Calculated properties

Ge5Si2C in Cm by DFT (r2SCAN) -> unit-cell edge length a 12.52 Å, lattice parameter b 3.780 Å, c 6.569 Å
Ti3Ir2NiIn2Al, thin (010)-oriented layer, about 13 Å thick (on the ordered crystal's own axes), with Pb for the outermost In by hybrid DFT (HSE06) -> E_vac − E_F 4.34 eV